DFT results

- In4Al3P6As (P1), neutral As-on-P antisite (site 3 of 6), 28-atom cell, from the pure elements: r2SCAN ΔEf 0.1 eV
- NaLaTi2O6 (sodium lanthanum titanate) (R3, No. 146), V_Ti^0 (site 2 of 2), 40-atom supercell, elemental reference states: vdW-DF-cx (remark: doubtful: it includes the strain energy of another functional's geometry) ΔEf 15.2 eV
- YSc3Al4N8 (Cm, No. 8), O_i^0, 48-atom supercell, elemental reference states: PBEsol (remark: doubtful: the cell isn't fully relaxed) ΔEf -0.6 eV
- ScGe2TaO8 (I-4, No. 82), Ta_Ge^0 (site 1 of 2), 24-atom supercell, elemental reference states: LDA (remark: doubtful: it includes the strain energy of another functional's geometry) ΔEf -2.2 eV